BaHgS2 (space group Pmc21, No. 26) by HSE06 -> calculated smallest direct gap 2.10 eV, calculated band gap including spin-orbit coupling 2.08 eV
Mo2Au2CO2 (space group R-3m) by r²SCAN -> V/N 12.9 Å³ per atom
La5Y5Th5H4O20F6 (space group Cm, No. 8), calcium-on-yttrium substitution by derived from HSE06, and from the study of a defect (r²SCAN, against HSE06's band edges, with one trapped carrier's self-interaction removed) -> distance from the dopant's acceptor transition level to the nearer of the VBM and CBM 1.02 eV
La3CuON2 (space group P4/mmm, No. 123) by r²SCAN -> ρ_calc 7.20 g/cm^3, E_hull (compound itself excluded from the hull) 103 meV/atom, E_coh per atom 5.72 eV atom⁻¹, total DOS at the Fermi energy 0.35 per eV per atom
TaRh6Tl5 (space group Cmmm, No. 65) by r²SCAN -> modulus of rigidity (G) 30 GPa, elastic modulus 84 GPa
LaY2O4(023) (space group Cmcm, No. 63) by r²SCAN -> γ_surf 0.92 J/m²
Mg16Hf15CrB64 (space group P6/mmm), no spin by r²SCAN -> ρ_calc 6.76 g/cm^3, E_coh per atom 6.01 eV atom⁻¹, total DOS at the Fermi energy 0.123 per eV per atom
TiSn4O10 (space group P-1, No. 2) by HSE06 -> calculated smallest direct gap 3.78 eV, calculated band gap including spin-orbit coupling 3.79 eV, ρ_calc 6.47 g/cm^3, E_hull (compound itself excluded from the hull) 25 meV/atom
Ba6Ge3B4N4 (space group Pm, No. 6) by r²SCAN+rVV10 -> calculated band gap 0.00 eV
Sr7Mn16GeF48 (space group P31m) by HSE06 -> ρ_calc 3.72 g/cm^3, E_hull (compound itself excluded from the hull) 38 meV/atom
Na2Ni3O7 (space group P-1) by r²SCAN+U -> modulus of rigidity (G) 38 GPa, elastic modulus 100 GPa
LiNbO3-type MgSnO3 by r²SCAN -> formation energy per atom -2.32 eV atom⁻¹
BaBiSbO6(10-12) (space group P312, No. 149) by r²SCAN -> γ_surf 0.81 J/m²
ordered Sb2Te0.5Se2.5 (space group P2/m, No. 10) by r²SCAN+rVV10 -> magnetic moment 0.00 μB/atom
hcp Xe(11-23) by r²SCAN+rVV10 -> γ_surf 0.07 J/m²
Fe2Ni3Al (space group C2/m), interstitial H by r²SCAN -> interstitial hydrogen binding energy -0.15 eV, ΔV on adding one H atom 1.5 Å^3, total magnetic moment of the cell with one extra H atom relative to the pristine cell -0.57 Bohr magnetons, loss of net moment upon insertion of a single hydrogen atom 0.57 Bohr magnetons